We ran r²SCAN on GaIr3V2 [P4/mmm, tetragonal] and found that its density of states at the Fermi energy is 0.58 per eV per atom.
We ran r²SCAN on Y2Ni3AuGa4 [P-4m2] and found that its density of states at the Fermi energy is 0.55 per eV per atom.
When Ga2CuHf2 [C2/m, monoclinic] is calculated with r²SCAN, the density of states at the Fermi energy is 0.34 per eV per atom.
We ran r²SCAN on NiThAs [I41md, tetragonal] and found that its density of states at the Fermi energy is 0.67 per eV per atom.
We ran r²SCAN on Y3Sc2Al3 [Immm] and found that its density of states at the Fermi energy is 0.65 per eV per atom.
We ran r²SCAN on InZnDy [P63/mmc, hexagonal] and found that its density of states at the Fermi energy is 0.57 per eV per atom.
When MnNiTe [F-43m, cubic] is calculated with r²SCAN, the density of states at the Fermi energy is 0.035 per eV per atom.
When Sc4Co3Ga16 [P4/mmm] is calculated with r²SCAN, the density of states at the Fermi energy is 0.17 per eV per atom.
When Zr6Co2In [Immm] is calculated with r²SCAN, the density of states at the Fermi energy is 0.85 per eV per atom.
When Cu6SrSi2 [P4/mmm, tetragonal] is calculated with r²SCAN, the density of states at the Fermi energy is 0.29 per eV per atom.
We ran r²SCAN on GaPtHf [P-62m, hexagonal] and found that its density of states at the Fermi energy is 0.18 per eV per atom.
When Nb2CoB2 [Cmmm] is calculated with r²SCAN, the density of states at the Fermi energy is 0.31 per eV per atom.